compound	space group	case	method	result
HfPdCu	P4/nmm	-	TPSS	N(E) within ~0.2 eV of E$_{F}$ 0.323 states/eV per atom
Ta$_{3}$CN$_{2}$	Amm2	-	PBEsol	N(E) within ~0.2 eV of E$_{F}$ 0.222 states/eV per atom; polarization-averaged intraband plasma energy 3.740 eV; ⟨ρλ⟩ (orientational average) 19.56 10⁻¹⁶ Ω m²
PtZn$_{2}$	P$\bar{3}$m1	-	r2SCAN+rVV10+SOC	N(E) within ~0.2 eV of E$_{F}$ 0.394 states/eV per atom
PbSi3	C2/m	-	r2SCAN-L	N(E) within ~0.2 eV of E$_{F}$ 0.052 states/eV per atom
NbAu2	P6/mmm	-	WC	N(E) within ~0.2 eV of E$_{F}$ 0.315 states/eV per atom; mean magnitude of the group velocity on the Fermi surface 6.073 10⁵ m/s
AlSe (aluminium monoselenide)	Fm$\bar{3}$m	fixed InSe cell	LDA	N(E) within ~0.2 eV of E$_{F}$ 0.538 states/eV per atom; mean magnitude of the group velocity on the Fermi surface 7.544 10⁵ m/s
YZnSbO	R$\bar{3}$m	-	PBEsol	N(E) within ~0.2 eV of E$_{F}$ 0.145 states/eV per atom
ZrRuCuZn	Pmmm	-	rev-vdW-DF2	N(E) within ~0.2 eV of E$_{F}$ 0.715 states/eV per atom; mean magnitude of the group velocity on the Fermi surface 3.688 10⁵ m/s
CaPdAl$_{6}$	P4/mmm	-	r2SCAN	N(E) within ~0.2 eV of E$_{F}$ 0.278 states/eV per atom
Mo$_{3}$N	P6$_{3}$22	-	rev-vdW-DF2	N(E) within ~0.2 eV of E$_{F}$ 0.696 states/eV per atom
HfTiPd2W2	Imm2	+0.75% uniaxial strain along [010]	SCAN	N(E) within ~0.2 eV of E$_{F}$ 0.982 states/eV per atom
hexagonal close-packed aluminium	-	uniaxially strained by +1.6% along [0001], zero transverse strain	LDA (VWN)	N(E) within ~0.2 eV of E$_{F}$ 0.410 states/eV per atom; mean magnitude of the group velocity on the Fermi surface 15.27 10⁵ m/s
Y$_{2}$Ir$_{2}$Cu	Immm	[010] axis strained uniaxially by -4.5%	r2SCAN+SOC	N(E) within ~0.2 eV of E$_{F}$ 0.686 states/eV per atom; strain energy 16.78 meV/atom; uniaxial tensile stress (negative in compression) -6.149 GPa
V6RhNi	Pm-3	-	LDA	N(E) within ~0.2 eV of E$_{F}$ 0.985 states/eV per atom
Ru2CuAl3	Cmmm	-	HSE06	N(E) within ~0.2 eV of E$_{F}$ 0.210 states/eV per atom; arithmetic mean of the Voigt and Reuss shear moduli 115.7 GPa; Hill-averaged Young's modulus 288.6 GPa; polycrystalline Poisson's ratio ν (Hill average) 0.247; polycrystalline longitudinal sound velocity 6.848 km s⁻¹; v$_{t}$ (polycrystal) 3.969 km s⁻¹
TiInSi	Cmcm	-	HSE12	N(E) within ~0.2 eV of E$_{F}$ 0.288 states/eV per atom